With HSE06, we obtain for interstitial N in α-Al2O3 (R-3c) (in its lowest form at each charge) (remark: the supercell may bias an open shell's anisotropy; not checked against measurements) an ε(0/-1) − E_VBM at ΔV/V = -1.5% (hydrostatic) of 3.857 eV, an ε(0/-1) − E_VBM at ΔV/V = +1.5% (hydrostatic) of 3.908 eV, a thermodynamic transition level ε(0/-1) relative to the valence band maximum under -2% biaxial strain in the (001) plane of 3.690 eV, a thermodynamic transition level ε(0/-1) relative to the valence band maximum under +2% biaxial strain in the (001) plane of 3.819 eV, a defect level E(0/-1) − Ev in the most stable orientation, uniaxially stressed along [100] to -1% strain of 3.855 eV and a defect level E(0/-1) − Ev in the most stable orientation, uniaxially stressed along [100] to +1% strain of 3.899 eV.

Calculations on Co on Ge's site in diamond-cubic Ge (Fd-3m) (in its lowest form at each charge) with HSE06 yield an ε(0/-1) − E_VBM at ΔV/V = -1.5% (hydrostatic) of 0.109 eV, an ε(0/-1) − E_VBM at ΔV/V = +1.5% (hydrostatic) of 0.095 eV, an ε(0/-1) − E_VBM at -2% (001) biaxial strain, lowest-energy orientation of 0.111 eV and a defect level E(0/-1) − Ev in the most stable orientation, uniaxially stressed along [110] to +1% strain of 0.080 eV.

Calculations on a N–Li defect pair (NO–LiZn) in InGaZnO4 (indium gallium zinc oxide) (P2/m) (ordered cation arrangement, most stable geometry at each charge q) with HSE06 (remark: the pair may not be bound; the supercell may bias an open shell's anisotropy; not checked against measurements) yield an ε(-1/-2) − E_VBM at ΔV/V = -1.5% (hydrostatic) of 2.876 eV, an ε(-1/-2) − E_VBM at ΔV/V = +1.5% (hydrostatic) of 2.906 eV, a thermodynamic transition level ε(-1/-2) relative to the valence band maximum under -2% biaxial strain in the (001) plane of 3.006 eV, a thermodynamic transition level ε(-1/-2) relative to the valence band maximum under +2% biaxial strain in the (001) plane of 2.695 eV, a defect level E(-1/-2) − Ev, uniaxially stressed along [100] to -1% strain of 2.905 eV and a defect level E(-1/-2) − Ev, uniaxially stressed along [100] to +1% strain of 2.880 eV.

Calculations on a vacancy–N defect pair (VO–NO) in MgO (magnesia) (lowest-energy structure taken separately for each charge) with HSE06 (remark: the supercell may bias an open shell's anisotropy; not checked against measurements) yield an ε(+1/0) − E_VBM at ΔV/V = -1.5% (hydrostatic) of 3.133 eV, an ε(+1/0) − E_VBM at ΔV/V = +1.5% (hydrostatic) of 3.183 eV, an ε(+1/0) − E_VBM at -2% (001) biaxial strain, lowest-energy orientation of 3.076 eV, an ε(+1/0) − E_VBM at +2% (001) biaxial strain, lowest-energy orientation of 3.183 eV, a defect level E(+1/0) − Ev in the most stable orientation, uniaxially stressed along [110] to -1% strain of 3.130 eV and a defect level E(+1/0) − Ev in the most stable orientation, uniaxially stressed along [110] to +1% strain of 3.127 eV.

With HSE06, we obtain for F substituting for C (FC) in 4H-carborundum (lowest-energy structure taken separately for each charge) (remark: its two charges lie on unlike sites or axes; not checked against measurements) an ε(+3/+1) − E_VBM at ΔV/V = -1.5% (hydrostatic) of 1.053 eV, an ε(+3/+1) − E_VBM at ΔV/V = +1.5% (hydrostatic) of 1.063 eV, a thermodynamic transition level ε(+3/+1) relative to the valence band maximum under -2% biaxial strain in the (001) plane of 0.892 eV, a thermodynamic transition level ε(+3/+1) relative to the valence band maximum under +2% biaxial strain in the (001) plane of 1.017 eV, a defect level E(+3/+1) − Ev in the most stable orientation, uniaxially stressed along [100] to -1% strain of 0.920 eV and a defect level E(+3/+1) − Ev in the most stable orientation, uniaxially stressed along [100] to +1% strain of 1.011 eV.

Calculations on a vacancy–Mg defect pair (VO–MgSi) in low quartz (silicon dioxide) (lowest-energy structure taken separately for each charge) with HSE06 (remark: the supercell may bias an open shell's anisotropy; its two charges lie on unlike sites or axes; not checked against measurements) yield an ε(0/-1) − E_VBM at ΔV/V = -1.5% (hydrostatic) of 4.912 eV, a thermodynamic transition level ε(0/-1) relative to the valence band maximum under -2% biaxial strain in the (001) plane of 5.007 eV and a defect level E(0/-1) − Ev in the most stable orientation, uniaxially stressed along [100] to -1% strain of 4.880 eV.

Calculations on Na substituting for In (NaIn) in InP (indium(III) phosphide) (lowest-energy structure taken separately for each charge) with HSE06 yield an ε(-1/-2) − E_VBM at ΔV/V = -1.5% (hydrostatic) of 0.515 eV, an ε(-1/-2) − E_VBM at ΔV/V = +1.5% (hydrostatic) of 0.524 eV, an ε(-1/-2) − E_VBM at -2% (001) biaxial strain, lowest-energy orientation of 0.452 eV, an ε(-1/-2) − E_VBM at +2% (001) biaxial strain, lowest-energy orientation of 0.406 eV, a defect level E(-1/-2) − Ev in the most stable orientation, uniaxially stressed along [110] to -1% strain of 0.479 eV and a defect level E(-1/-2) − Ev in the most stable orientation, uniaxially stressed along [110] to +1% strain of 0.498 eV.

With HSE06, we obtain for a Mn–B defect pair (Mn_i–B_Si) in Si (elemental silicon) (lowest-energy structure taken separately for each charge) an ε(+1/0) − E_VBM at ΔV/V = -1.5% (hydrostatic) of 0.732 eV, an ε(+1/0) − E_VBM at ΔV/V = +1.5% (hydrostatic) of 0.799 eV, an ε(+1/0) − E_VBM at -2% (001) biaxial strain, lowest-energy orientation of 0.584 eV, an ε(+1/0) − E_VBM at +2% (001) biaxial strain, lowest-energy orientation of 0.620 eV, a defect level E(+1/0) − Ev in the most stable orientation, uniaxially stressed along [110] to -1% strain of 0.676 eV and a defect level E(+1/0) − Ev in the most stable orientation, uniaxially stressed along [110] to +1% strain of 0.732 eV.

Calculations on a H–F defect pair (H_i–F_O) in ZrSiO4 (zirconium orthosilicate) (I41/amd) (lowest-energy structure taken separately for each charge) with HSE06 (remark: the supercell may bias an open shell's anisotropy; not checked against measurements) yield an ε(0/-1) − E_VBM at ΔV/V = -1.5% (hydrostatic) of 6.124 eV, an ε(0/-1) − E_VBM at ΔV/V = +1.5% (hydrostatic) of 5.959 eV, a thermodynamic transition level ε(0/-1) relative to the valence band maximum under -2% biaxial strain in the (001) plane of 6.188 eV, a thermodynamic transition level ε(0/-1) relative to the valence band maximum under +2% biaxial strain in the (001) plane of 5.876 eV, a defect level E(0/-1) − Ev in the most stable orientation, uniaxially stressed along [100] to -1% strain of 6.075 eV and a defect level E(0/-1) − Ev in the most stable orientation, uniaxially stressed along [100] to +1% strain of 6.003 eV.

Calculations on interstitial N in BN (F-43m) (in its lowest form at each charge) with HSE06 (remark: not checked against measurements) yield an ε(+1/0) − E_VBM at ΔV/V = -1.5% (hydrostatic) of 1.768 eV, an ε(+1/0) − E_VBM at ΔV/V = +1.5% (hydrostatic) of 1.756 eV, an ε(+1/0) − E_VBM at -2% (001) biaxial strain, lowest-energy orientation of 1.571 eV, an ε(+1/0) − E_VBM at +2% (001) biaxial strain, lowest-energy orientation of 1.358 eV, a defect level E(+1/0) − Ev in the most stable orientation, uniaxially stressed along [110] to -1% strain of 1.687 eV and a defect level E(+1/0) − Ev in the most stable orientation, uniaxially stressed along [110] to +1% strain of 1.659 eV.

With HSE06, we obtain for Br substituting for O (BrO) in monoclinic hafnium dioxide (P21/c) (lowest-energy structure taken separately for each charge) (remark: the supercell may bias an open shell's anisotropy; not checked against measurements) an ε(+1/0) − E_VBM at ΔV/V = -1.5% (hydrostatic) of 5.280 eV, an ε(+1/0) − E_VBM at ΔV/V = +1.5% (hydrostatic) of 5.210 eV, a thermodynamic transition level ε(+1/0) relative to the valence band maximum under -2% biaxial strain in the (001) plane of 5.289 eV, a thermodynamic transition level ε(+1/0) relative to the valence band maximum under +2% biaxial strain in the (001) plane of 5.219 eV, a defect level E(+1/0) − Ev, uniaxially stressed along [100] to -1% strain of 5.288 eV and a defect level E(+1/0) − Ev, uniaxially stressed along [100] to +1% strain of 5.187 eV.

With HSE06, we obtain for Ta substituting for Al (TaAl) in AlN (aluminium nitride) (lowest-energy structure taken separately for each charge) (remark: not checked against measurements) an ε(+1/0) − E_VBM at ΔV/V = -1.5% (hydrostatic) of 4.037 eV, an ε(+1/0) − E_VBM at ΔV/V = +1.5% (hydrostatic) of 4.007 eV, a thermodynamic transition level ε(+1/0) relative to the valence band maximum under -2% biaxial strain in the (001) plane of 4.266 eV, a thermodynamic transition level ε(+1/0) relative to the valence band maximum under +2% biaxial strain in the (001) plane of 3.793 eV, a defect level E(+1/0) − Ev in the most stable orientation, uniaxially stressed along [100] to -1% strain of 4.084 eV and a defect level E(+1/0) − Ev in the most stable orientation, uniaxially stressed along [100] to +1% strain of 3.996 eV.